DFT results

compound, space group, case, method, remark, result, measured
cubic InZr₃N, Pm3̄m, -1% [001] uniaxial strain, AM05, -, σ_uniaxial (tensile > 0) 0.102 GPa, -
CNH6F, R3m, -, PBEsol+D3, -, electron band mass 0.90 m₀, -
orthorhombic aluminum tetraoxycarbide (Al₄CO₄), Cmc2₁, -, HSE06+BSE, -, R(589 nm) 9.209 %; n(589 nm) 1.871, "Al4CO4 (orthorhombic): refractive index 1.985 (at 589 nm, least principal value)"
monoclinic PdCo₃Fe, P2₁/m, -, HSE06, doubtful: it includes the strain energy of another functional's geometry, ΔHf -0.16 eV/atom, -